* boron-doped germanium (Fd-3m) with a substitutional dopant concentration of 6.8×10²⁰ cm⁻³ (1.56 at.%), neutral dopants on a regular lattice, r2SCAN cell of the dopant-free crystal, SOC off, L valley used for the CBM: TASK on r2SCAN geometries (remark: not checked against measurements) Fermi level below the valence band edge 0.355 eV, Fermi level below the conduction band edge 1.103 eV
* Be-doped GaN (P63mc, 2.08% of Ga sites substituted, 9.2×10²⁰ cm⁻³), periodically doped with neutral impurities, r2SCAN cell parameters from before doping, excluding SOC: TASK on r2SCAN geometries (remark: not checked against measurements) Fermi level below the valence band edge 0.130 eV, Fermi level below the conduction band edge 3.116 eV
* gallium-doped silicon (Fd-3m) with a substitutional dopant concentration of 2.3×10²⁰ cm⁻³ (0.463 at.%), periodically doped with neutral impurities, r2SCAN cell parameters from before doping, excluding SOC: LAK on r2SCAN geometries (remark: not checked against measurements) Fermi level below the valence band edge (undoped host with as many holes in rigid bands) 0.117 eV, density of states at the Fermi level (undoped host with as many holes in rigid bands) 3e+21 per eV per cm³
* Ga-site-doped GaAs (F-43m) with 6.9×10²⁰ Cd atoms per cm³ (3.12% of that sublattice), periodically doped with neutral impurities, r2SCAN cell parameters from before doping, excluding SOC: r2SCAN (remark: not checked against measurements) Fermi level below the valence band edge 0.209 eV, Fermi level below the conduction band edge 1.083 eV
* heavily gallium-doped silicon (Fd-3m, 3.12% of sites substituted, 1.5×10²¹ cm⁻³), periodically doped with neutral impurities, r2SCAN cell parameters from before doping, excluding SOC: TASK on r2SCAN geometries (remark: not checked against measurements) Fermi level below the valence band edge 0.413 eV, Fermi level below the conduction band edge 1.329 eV
* Ge-site-doped SiGe (F-43m) with 8.7×10²⁰ Al atoms per cm³ (3.7% of that sublattice), ordered alloy, periodically repeated neutral dopants, lattice constants fixed at the undoped r2SCAN values, no SOC: HSE06 on r2SCAN geometries (remark: not checked against measurements) Fermi level below the valence band edge (undoped host with as many holes in jellium) 0.334 eV
* Ga-site-doped GaAs (F-43m) with 8.1×10²⁰ Be atoms per cm³ (3.7% of that sublattice), periodically doped with neutral impurities, r2SCAN cell parameters from before doping, excluding SOC: r2SCAN (remark: not checked against measurements) Fermi level below the valence band edge (undoped host with as many holes in rigid bands) 0.251 eV, density of states at the Fermi level (undoped host with as many holes in rigid bands) 5.1e+21 per eV per cm³
* Si-site-doped SiGe (F-43m) with 7.3×10²⁰ Ga atoms per cm³ (3.12% of that sublattice), ordered alloy, periodically repeated neutral dopants, lattice constants fixed at the undoped r2SCAN values, no SOC: r2SCAN (remark: not checked against measurements) Fermi level below the valence band edge 0.287 eV, Fermi level below the conduction band edge 1.007 eV